Within HSE06, cubic TiNbVW (F-43m, cubic) (under 3 GPa) (remark: without LO-TO splitting) is found to have a highest optical phonon frequency at Γ of 234 cm^-1.

orthorhombic CdHg3STe3 (Amm2, orthorhombic) (biaxially strained by +1.6% in the (001) plane) was studied in r2SCAN (remark: without LO-TO splitting), where its highest optical phonon frequency at Γ equals 210 cm^-1.

AlB2-type scandium diboride was studied in HSE12s (remark: without LO-TO splitting), where its highest optical phonon frequency at Γ equals 836 cm^-1.

tetragonal WFe3Si2 (P4/mmm, tetragonal) was studied in r2SCAN (remark: without LO-TO splitting), where its highest optical phonon frequency at Γ equals 471 cm^-1.

tetragonal Pd3AuZn4 (P4/mmm, tetragonal) was studied in PBEsol (remark: without LO-TO splitting), where its highest optical phonon frequency at Γ equals 211 cm^-1.

Within PBEsol, monoclinic Cu2HgSiS4 (Pc, monoclinic) (remark: without LO-TO splitting) is found to have a highest optical phonon frequency at Γ of 504 cm^-1.

orthorhombic KAg2 (Imma, orthorhombic) (at the lattice parameters of KIn2) was studied in PBEsol (remark: without LO-TO splitting), where its highest optical phonon frequency at Γ equals 109 cm^-1.

Within r2SCAN, hexagonal BaCdOSe (P63mc, hexagonal) (remark: without LO-TO splitting) is found to have a highest optical phonon frequency at Γ of 512 cm^-1.

Within HSEsol, cubic NiV (Pm-3m, cubic) (remark: without LO-TO splitting) is found to have a highest optical phonon frequency at Γ of 293 cm^-1.

Rb2AuCl (Cmcm) was studied in r2SCAN (remark: without LO-TO splitting), where its highest optical phonon frequency at Γ equals 150 cm^-1.

Au3NbSe4 (P-43m) was studied in HSE06 (remark: without LO-TO splitting), where its highest optical phonon frequency at Γ equals 276 cm^-1.

rhombohedral NaLaIn2Cl6 (R3, rhombohedral) was studied in r2SCAN (remark: without LO-TO splitting), where its highest optical phonon frequency at Γ equals 257 cm^-1.

CsKAl2Pb2 (P4mm) (on the lattice of CsKIn2Pb2) was studied in HSE06 (remark: without LO-TO splitting), where its highest optical phonon frequency at Γ equals 224 cm^-1.

Within PBEsol, monoclinic Mg2S3O (P21, monoclinic) (remark: without LO-TO splitting) is found to have a highest optical phonon frequency at Γ of 622 cm^-1.

cubic LiVOsSn (F-43m, cubic) was studied in PET-MAD-S 1.6 (machine-learned potential) (remark: without LO-TO splitting), where its highest optical phonon frequency at Γ equals 400 cm^-1.

Within r2SCAN, tetragonal CuCd2AlSe4 (I-42m, tetragonal) (remark: without LO-TO splitting) is found to have a highest optical phonon frequency at Γ of 342 cm^-1.